{"compound": "diamond cubic silicon", "space_group": "Fd-3m", "system": "Cl–As defect pair (Cl_i–As_Si), total magnetic moment 1 μB for q = +1 and 0 μB for q = 0, metastable configuration at q = +1", "method": "r2SCAN", "remark": "it has rearranged away from the named sites; one charge is never the lowest (negative U); one charge would lose its carrier to a band; such energies were too low in their lab check", "E_em for electron capture at q = +1 (vertical, if radiative) [eV]": 0.52, "E_opt (vertical), hole photoionization to the valence band from charge +1 [eV]": 0.25}
{"compound": "zinc-blende GaAs", "space_group": "F-43m", "system": "Be on Ga's site next to a vacancy of As, net spin 0 μB at charge +2 and 1 μB at charge +1", "method": "r2SCAN", "remark": "one charge is never the lowest (negative U); such energies were too low in their lab check", "E_em for electron capture at q = +2 (vertical, if radiative) [eV]": 0.37, "E_opt (vertical), hole photoionization to the valence band from charge +2 [eV]": 0.58}
{"compound": "rutile SnO2", "space_group": "P42/mnm", "system": "Co on Sn's site, net spin 1 μB at charge 0 and 2 μB at charge -1, in a metastable form at charge -1", "method": "HISS", "remark": "a lower electronic state was found; such values missed their lab check", "E_em for electron capture at q = 0 (vertical, if radiative) [eV]": 1.30, "vertical defect-to-conduction-band transition energy, initial charge -1 [eV]": 3.25, "vertical emission energy for radiative capture of a hole by the defect in charge state -1 [eV]": 0.80, "E_opt (vertical), hole photoionization to the valence band from charge 0 [eV]": 2.75}
{"compound": "monoclinic HfO2", "space_group": "P21/c", "system": "Zr on Hf's site next to Zr on Hf's site, net spin 0 μB at charge 0 and 1 μB at charge -1", "method": "DD-r2SCAN", "remark": "the host also self-traps holes; such values missed their lab check", "vertical emission energy for radiative capture of a hole by the defect in charge state -1 [eV]": 5.00}
{"compound": "diamond-cubic germanium", "space_group": "Fd-3m", "system": "Sn–N defect pair (Sn_Ge–N_Ge), μ_tot(q = 0) = 1 μB, μ_tot(q = -1) = 0 μB", "method": "HSE06", "remark": "such energies were too low in their lab check", "E_em for electron capture at q = 0 (vertical, if radiative) [eV]": 0.16, "E_opt (vertical), hole photoionization to the valence band from charge 0 [eV]": 0.63}
{"compound": "zincite (zinc oxide)", "system": "Sb dopant on a Zn site (Sb_Zn), μ_tot(q = +2) = 1 μB, μ_tot(q = +1) = 0 μB", "method": "r2SCAN", "remark": "one charge is never the lowest (negative U); such energies were too low in their lab check", "E_em for electron capture at q = +2 (vertical, if radiative) [eV]": 0.19, "E_opt (vertical), hole photoionization to the valence band from charge +2 [eV]": 1.07}
{"compound": "3C-silicon carbide", "space_group": "F-43m", "system": "Be dopant on a Si site (Be_Si), μ_tot(q = -1) = 1 μB, μ_tot(q = -2) = 0 μB", "method": "r2SCAN", "remark": "such energies were too low in their lab check", "E_em for electron capture at q = -1 (vertical, if radiative) [eV]": 0.18, "E_opt (vertical), hole photoionization to the valence band from charge -1 [eV]": 1.55}
{"compound": "monoclinic ZrO2", "space_group": "P21/c", "system": "C on O's site, on the O site with 3 Zr neighbours at a mean 2.09 Å, net spin 1 μB at charge +1 and 0 μB at charge 0, in a metastable form at charge 0", "method": "DD-r2SCAN", "remark": "one charge is never the lowest (negative U); such values missed their lab check", "E_em for electron capture at q = +1 (vertical, if radiative) [eV]": 1.03, "vertical defect-to-conduction-band transition energy, initial charge 0 [eV]": 3.17}
{"compound": "hexagonal boron nitride", "system": "B-on-N antisite (B_N), μ_tot(q = +1) = 1 μB, μ_tot(q = 0) = 0 μB", "method": "HSE06", "remark": "such energies were too low in their lab check", "E_em for electron capture at q = +1 (vertical, if radiative) [eV]": 3.58, "E_opt (vertical), hole photoionization to the valence band from charge +1 [eV]": 1.96}
{"compound": "α-quartz SiO2", "space_group": "P3221", "system": "interstitial B, net spin 1 μB at charge +2 and 0 μB at charge +1, in a metastable form at charge +1", "method": "DD-r2SCAN", "remark": "one charge is never the lowest (negative U); such values missed their lab check", "E_em for electron capture at q = +2 (vertical, if radiative) [eV]": 2.48, "vertical defect-to-conduction-band transition energy, initial charge +1 [eV]": 8.36, "vertical emission energy for radiative capture of a hole by the defect in charge state +1 [eV]": 2.22, "E_opt (vertical), hole photoionization to the valence band from charge +2 [eV]": 8.10}
{"compound": "wurtzite aluminum nitride", "space_group": "P63mc", "system": "Re dopant on an Al site (Re_Al), total magnetic moment 1 μB for q = -1 and 0 μB for q = -2, metastable configuration at q = -1", "method": "HISS", "remark": "a lower electronic state was found; such values missed their lab check", "E_em for electron capture at q = -1 (vertical, if radiative) [eV]": 0.41, "vertical defect-to-conduction-band transition energy, initial charge -2 [eV]": 2.33, "vertical emission energy for radiative capture of a hole by the defect in charge state -2 [eV]": 4.28, "E_opt (vertical), hole photoionization to the valence band from charge -1 [eV]": 6.20}
{"compound": "bixbyite indium oxide", "space_group": "Ia-3", "system": "Te dopant on an O site (Te_O), μ_tot(q = +5) = 1 μB, μ_tot(q = +4) = 0 μB", "method": "HISS", "remark": "one charge is never the lowest (negative U); it has rearranged away from the named sites; an unsure charge correction; such values missed their lab check", "E_em for electron capture at q = +5 (vertical, if radiative) [eV]": 1.51}